Calculated properties

monoclinic ZrO2 in P21/c, Sr on Zr's site next to a vacancy of O, charge +1, spin 1/2, on the O site with 3 Zr at a mean 2.09 Å, about C1 symmetry, nucleus: Sr with 7 O at 2.29 to 3.01 Å, part of the defect, 4.24 Å from the atom with the most spin; HSE06 (remark: this charge is never the stable one); N<sub>f</sub>↑ − N<sub>f</sub>↓ in the atom's PAW sphere 0.001 electrons